DFT results

AsGa₃S₂Se (Cm, #8) / r2SCAN+rVV10 / hole mass (harmonic mean over directions): 0.409 m_e
AgAuBr₆K₈ (Immm, #71) / SG4 (remark: doubtful: it includes the strain energy of another functional's geometry) / formation energy: -1.2 eV/atom
CoFe₇ (I4/mmm, #139) / HSE12s / net magnetic moment: 2.8 μB/atom
Fe₆Ge₆Hf (P6/mmm, #191), -0.8% biaxial strain parallel to (101̄0) / AM05 / calculated band gap: 0.0 eV
CuSTeY (R3̄m, #166) / PBEsol / lattice constant a: 4.343 Å / lattice constant c: 33.44 Å / density: 5.692 g/cm³ / mean distance to the nearest neighbour: 2.627 Å
Al8Pb (I4/mmm) / HSE06 / volume: 18 Å³/atom
C₂CuK₂O₆ (Fdd2, #43) / AM05 / net magnetic moment: 0.1 μB/atom
SrMnNiGe2 (F222), F222 order / HSE06 / calculated band gap: 0.0 eV